First-principles data

crystal  case  method  shortest adsorbate-to-substrate Al–Ir bond distance [angstrom]  shortest Al(adsorbate)–Al(surface) bond length [angstrom]  shortest adsorbate-to-substrate C–Al bond distance [angstrom]  shortest adsorbate-to-substrate C–Ir bond distance [angstrom]  shortest adsorbate-to-substrate O–Al bond distance [angstrom]  shortest adsorbate-to-substrate I–Ir bond distance [angstrom]
Al(acac)I adsorbed on Al/Ir-terminated IrAl(110)  acac: acetylacetonate  rev-vdW-DF2  2.41  2.78  2.36  2.19  1.89  2.83